Simulation summary

With r2SCAN+rVV10, we obtain for monoclinic MgSbS<sub>2</sub>Br (space group C2/m) a DOS effective mass m*<sub>DOS</sub> (holes) of 2.8 m₀, a 300 K effective density of valence-band states N<sub>V</sub> of 1.2e+20 cm^-3 and an energy separation between the two highest valence bands of 0.07 eV.
With r2SCAN+rVV10, we obtain for orthorhombic CoTeI (space group Pmmn) a distance between the nearest cobalt and tellurium atoms of 2.53 Å and a distance between the nearest cobalt and iodine atoms of 2.58 Å.